Calculated properties

formula, symmetry, functional, calculated bandgap [eV]
Na2AlUS5, Cmc21, r2SCAN, 0.94
PtAu2, I4/mmm, HSE06, 0.00
Au2SnF8, P-1, HSE06, 3.11
C22H18CdN8O8, P-1, HSE06, 3.77